compound & space group & case & theory & remark & result \\
\hline
SnF4(001) facet & - & reaction Sn* + 4 F* + 3 SiI4(g) → Sn vacancy + SnFI3(g) + 3 SiFI3(g) at a top Sn atom (originally bonded to 6 F), 1.65 nm² cell & HSE06-D3(BJ)//r2SCAN+rVV10 & r2SCAN+rVV10 missed its lab check on which materials etch & overall reaction energy per atom removed 0.54 eV \\
amorphous In-Zn oxide (In:Zn = 1:3) & - & Zn atom (bonded to 4 O at 1.96 to 2.04 Å) (the lower in coupling of 2 such), defect-free, quenched sample 6 & HSE06 on r2SCAN geometries & such values missed their lab check; a learned potential made the glass & ⁶⁷Zn quadrupole coupling constant (C_Q) -19.4 MHz \\
amorphous In-Zn-O with In:Zn = 1:1 & - & O atom (bonded to 1 In and 3 Zn at 1.90 to 2.16 Å), defect-free, quenched sample 6 & HSE06 on r2SCAN geometries & such values missed their lab check; a learned potential made the glass & oxygen-17 quadrupolar coupling C_Q 3.25 MHz \\
Si(OH)(NH2)2(N(SiH3)2) + H2O2 → Si(OH)(NH2)2(OOH) + SiH3(NHSiH3) (in water) & - & undissociated molecules at 1 mol/L in pure water, no explicit solvent & DLPNO-CCSD(T)/CBS//B3LYP-D4 plus ωB97M-V/SMD solvation & checked against only a few measurements & Gibbs free energy of reaction at 25 °C -21.6 kJ/mol \\
reaction Rh(acac)(cod)* → Rh(cyclo[CH2CH2CHCHCH2CHCHCH])(acac)* + H* on Rh(111) precovered with 4.5 C2H5 per nm² & - & 1.57 nm² cell, acac: acetylacetonate, cod: 1,5-cyclooctadiene & optB88-vdW//rev-vdW-DF2 & the same calculation in rev-vdW-DF2 missed its lab check on clean surfaces' barriers; any barrier to entering the layer is left out & apparent activation barrier, referenced to the gas-phase reactant -0.11 eV \\
wurtzite gallium(III) nitride & - & Sc_Ga-N_i, charge 0, spin 1/2, about C1 symmetry, nucleus: Ga with 4 N at 1.93 to 1.96 Å, 4.48 Å from the atom with the most spin & HSE06 & - & ⁶⁹Ga quadrupole coupling constant 5.33 MHz; asymmetry parameter η 0.79; net spin within the atom's Voronoi cell 0.002 electrons; spin-up minus spin-down s occupation in the atom's PAW sphere 0.001 electrons; p contribution to the site's PAW-sphere spin magnetisation 0.002 electrons \\
low-density a-InGaZnO4 (ρ = 5.53 g/cm³) & - & O vacancy holding two H (charge 0) & r2SCAN & not checked against measurements; a learned potential made the glass; with the core hole its sign may differ; some sites aren't minima in HSE06; some sites include a lasting rearrangement of the glass & initial-state ΔEB(O 1s) (mean for the defect's O neighbors within 4 Å, referenced to the same atoms in the defect-free cell, averaged over 8 sites) -0.05 eV; ΔBE(O 1s) (initial state, with defect minus without for the same atoms, mean over O at r ≤ 4 Å from the defect, min over 8 sites) -0.10 eV; initial-state O 1s core-electron binding energy shift (ΔCEBE) from the same atoms in the defect-free host, averaged over O within 4 Å of the defect, maximum of 8 sites sampled 0.06 eV; spread (1σ) of the initial-state O 1s BE shift among 8 sites, each the average over O atoms within 4 Å of the defect, relative to the same atoms in the defect-free structure 0.05 eV \\
baddeleyite (zirconium oxide) & - & Cl_O-Sc_Zr, in its lowest form at each charge & HSE06 & not checked against measurements & ΔE_form at ε_vol = -1.5% (hydrostatic), q = +2, EF at VBM 111 meV; ΔE_form at ε_vol = +1.5% (hydrostatic), q = +2, EF at VBM -147 meV; ΔE_form (-2% biaxial strain, (001) plane, q = +2, EF at VBM) 146 meV; ΔE_form (+2% biaxial strain, (001) plane, q = +2, EF at VBM) -283 meV; formation energy change ΔE_form at the VBM for defect charge +2 (uniaxial stress ∥ [100], -1% strain) 5 meV; formation energy change ΔE_form at the VBM for defect charge +2 (uniaxial stress ∥ [100], +1% strain) -12 meV \\
adsorbed bismuth cluster of 3 atoms on clean GaAs(110) & - & unreacted with the surface & rev-vdW-DF2 & the same calculation in r2SCAN+rVV10 missed its lab check & E(heaped or upright) − E(flat-lying) 0.65 eV \\
the aqueous cleavage of the Zr-O bond of Zr(OH)3-OZr(OH)3 (a cluster model of ZrO2) by HF2⁻ & - & no further explicit waters, etchant at 1 mol/L, a path on which the metal first binds the new group & ωB97M-V/SMD//B3LYP-D4 & this method missed its lab check; the change with temperature is unreliable; the metal has fewer neighbors than in many solids, so may react far more easily than its film; the metal may hold too few waters; with so few waters the barrier may be far off; ωB97M-V's barriers on metals are below measured ones; forms with a further bridge, which can be much lower, were left out & overall free-energy barrier ΔG‡ (80 °C, largest climb from the reactants or any earlier minimum) 69.2 kJ/mol; log10 of the pseudo-first-order Eyring rate constant per bond in s⁻¹ at 80 °C and 1 mol/L etchant 2.6 \\
outdiffusion of atomic oxygen at the aluminum/iridium-terminated IrAl(110) surface & - & the most weakly bound atom of an adsorbed layer of 5.9 O atoms/nm² (3 per cell), with the others left on the surface, from its most stable site 2.15 to 4.3 Å deep to that up to 2.15 Å deep & rev-vdW-DF2 + harmonic transition-state theory & not checked against measurements; a whole plane shifted sideways, so it may depend on the slab's size; the saddle leads to a state with another adatom moved & log₁₀(k/s⁻¹) at 200 °C 6.1; log₁₀(k/s⁻¹) at 300 °C 7.3; log₁₀(k/s⁻¹) at 400 °C 8.1 \\
am-Al2O3 with a surface OH concentration of 7.2 per nm² & - & Hf atom (bonded to O and 11 C, and to O of the surface) of intact adsorbed Hf(MeCp)2Me(OMe), coverage 0.45 per nm² & PBEsol ΔSCF on r2SCAN+rVV10 geometries & not checked against measurements; one small patch, and a learned potential made the glass; the surface is metastable, as it has a lower form; a bond of the surface opens; less sure for a transition metal in a compound & core-level Hf 4f7/2 binding-energy shift (relative to Hf bonded to O and 11 C in gaseous Hf(MeCp)2Me(OMe)) -0.13 eV \\
3-atom Mg cluster on the clean TiSi2 (C54) (001) surface & - & lowest form found, unreacted with the surface & r2SCAN+rVV10 & this method missed its lab check; rests on an intact structure that is metastable against reacting with the surface; the thin slab distorts; the surface is metastable, as it has a lower form & energy per atom to break the cluster up completely into isolated adatoms on the surface 0.40 eV; energy to remove one atom from the cluster as an isolated adatom 0.76 eV; formation energy per atom relative to the bulk metal 0.18 eV; per-atom atomization energy of the supported cluster, to free atoms and the bare surface 1.64 eV \\
SiCl2N(CH3)2 adsorbed on the (010) surface of NiSi with mixed Ni/Si termination (lattice parameters b < a < c) & - & - & RPBE//rev-vdW-DF2 & the same calculation in rev-vdW-DF2 missed its lab check & formation energy relative to CH4(g), NH3(g), SiH4(g), HCl(g) and H2(g) 0.27 eV \\
RP Ca5Hf4O13 & - & stress-free, space group Cmc21, the ideal Ruddlesden-Popper cell's axes a ≤ b, single domain at 0 K and fixed strain & PBEsol & not checked against measurements & dielectric constant along c between fields of ±1 MV/cm 25.7; induced polarization along c at 1 MV/cm 2.19 μC/cm2; ESD at 1 MV/cm along c 1.09 J/cm³ \\
HfZrO4 (HZO) & Cmmm & Cu_Zr defect & HSE06 & - & shortest Cu–O separation, defect charge -1 2.05 angstrom; off-centre displacement of the Cu atom at charge -1 0.00 angstrom; shortest Cu–O separation, defect charge -2 2.04 angstrom; off-centre displacement of the Cu atom at charge -2 0.01 angstrom; shortest Cu–O separation, defect charge -3 2.13 angstrom; off-centre displacement of the Cu atom at charge -3 0.30 angstrom \\